Computed values

Calculations on the transition state for diffusion of H into the Mo/Si-terminated tetragonal MoSi2(110) surface (1.9 H atoms/nm², between its most stable site on the surface and that up to 2.15 Å deep) with rev-vdW-DF2 yield a height of H relative to the top atomic plane of the clean surface of -0.19 Å, a minimum H–Si interatomic distance of 1.66 Å, a minimum H–Mo interatomic distance of 1.70 Å and a Bader charge on H of -0.62 e.
Calculations on the saddle-point configuration for an inward H hop at the Mo(110) surface (the most weakly bound atom of an adsorbed layer of 10.7 H atoms/nm² (6 per cell), with the others left on the surface, between its most stable site on the surface and that up to 2.15 Å deep) with rev-vdW-DF2 (remark: the saddle leads to a state with another adatom moved) yield a height of H relative to the top atomic plane of the clean surface of -0.29 Å, a minimum H–Mo interatomic distance of 1.83 Å, a distance between H and its nearest H neighbour of 2.21 Å and a distance between H and its nearest H neighbour in the adsorbed layer of 2.21 Å.
Calculations on H_Co in CoSi(100) (Co/Si-terminated, site depth 0.9 Å) (H sits at the side of the vacancy, whose formation is included) with rev-vdW-DF2 yield a height of H relative to the top atomic plane of the clean surface of 0.54 Å, a shift of H from its lattice site of 2.01 Å, a minimum H–Co interatomic distance of 1.59 Å, a minimum H–Si interatomic distance of 1.72 Å, a Bader charge on H of -0.42 e and a maximum host-atom displacement Δr_max of 0.21 Å.
Calculations on subsurface interstitial H beneath the ferromagnetic Ni(111) surface (the most weakly bound atom of an adsorbed layer of 10.5 H atoms/nm² (5 per cell), with the others left on the surface, most stable site up to 2.15 Å deep) with rev-vdW-DF2 yield a height of H relative to the top atomic plane of the clean surface of -0.90 Å, a minimum H–Ni interatomic distance of 1.75 Å, a distance between H and its nearest H neighbour in the adsorbed layer of 2.39 Å, a Bader charge on H of -0.17 e and a change in the total magnetic moment of the slab of -2.4 Bohr magnetons.